Calculated properties

Compound  Case  Functional  Remark  Result
Q³ α-cristobalite SiO2(101) surface (4.9 SiOH nm⁻²)  band of the O-H stretch of hydrogen-bonded OH bonded to Si (mixed with the antisymmetric C-H stretch of CH3 bonded to N; C-H stretch of CH3 bonded to N; the lower in wavenumber of 2 such; one mode per cell) at the reacting site before the step O-Mo(NMe2)3* → O-MoH(NMe2)2* + MeN=CH2 (earlier: Mo(NMe2)4 binds at O-H and loses NMe2 as HNMe2), 1.6 nm² cell  r2SCAN+rVV10  -  mean bond length ⟨r⟩ of the stretching bonds 0.999 Å; axial component of the bond's Cartesian interatomic force constant 32.6 eV/Å²; contribution of the assigned motion to the band 57 %; dHB(H···N) 1.76 Å
β-Si3N4(0001) with 6.0 NH2 and 6.0 NH per nm²  band of the N-H stretch of weakly hydrogen-bonded NH bonded to Ru and Si (one mode per cell) at the reacting site after the step N-H* + Ru(EtCp)(dmpd) → N-Ru(EtCp)* + Hdmpd (dmpd = 2,4-dimethylpentadienyl), 1.5 nm² cell  DFT-PBEsol  the product may have lower forms  mean bond length ⟨r⟩ of the stretching bonds 1.023 Å